When spinel CuInS4Sn (space group Imma, orthorhombic) is calculated with the study of doping limits (r²SCAN, against HSE06's band edges), the EC − EF at the n-type doping limit is -0.23 eV and the p-type pinning level E_pin − E_VBM is 0.67 eV.
We ran the study of doping limits (r²SCAN+rVV10, against HSE06's band edges) on rhombohedral In2Mg3Se6 (space group R3, rhombohedral) and found that its EC − EF at the n-type doping limit is 0.08 eV and its p-type pinning level E_pin − E_VBM is 0.97 eV.